Simulation summary

interstitial O near the a-Al₂O₃/a-InGa₃Zn₂O₈ interface (6.9 Å into the amorphous InGa3Zn2O8 from interface 2, bonded to 2 O at charge +2, bonded to 1 Ga + 2 In at charge -2) was studied in HISS (remark: one site in one model; a metastable level in HSE06; includes a wider rearrangement of the stack; the defect moves or rebonds away from this site; not converged with the cell's size; its depth differs with its charge; the same calculation in HSE06 missed its lab check), where its thermodynamic charge-state transition energy (0/-1) measured from the valence band top of amorphous InGa₃Zn₂O₈ equals 2.74 eV and its thermodynamic charge-state transition energy (-1/-2) measured from the valence band top of amorphous InGa₃Zn₂O₈ equals 1.76 eV.